First-principles data

We ran rev-vdW-DF2 on adsorbed ZrCl4 on clean TiC(100) (adsorbed as the whole molecule, 0.82 per square nanometre) (remark: the same calculation in r2SCAN+rVV10 missed its lab check) and found that its adsorption energy E_ads (negative = exothermic) is -2.62 eV. When W(NtBu)2(NMe2)2 adsorbed on bare β-Ga2O3(010) (adsorbed as the whole molecule, 0.49 per square nanometre) is calculated with RPBE-D3//r2SCAN+rVV10 (remark: not checked against measurements; the surface is metastable, as it has a lower form), the adsorption energy E_ads (negative = exothermic) is -3.33 eV. When SiH3Cl adsorbed on I-precovered (5.9 nm⁻²) Si-terminated Mo3Si(110) (surface cell area 1.35 nm²) is calculated with rev-vdW-DF2 (remark: this method missed its lab check on clean surfaces), the E_ads (negative if bound) is -0.22 eV. We ran optB88-vdW//rev-vdW-DF2 on Al(CH3)2Cl on Al/Ni-terminated NiAl(110) with 3.2 preadsorbed CH2CHCH2 per nm² (surface cell area 0.94 nm²) (remark: the same calculation in rev-vdW-DF2 missed its lab check on clean surfaces) and found that its E_ads (negative if bound) is -1.15 eV and its change in adsorption energy relative to the clean surface (positive = weaker binding) is 0.07 eV.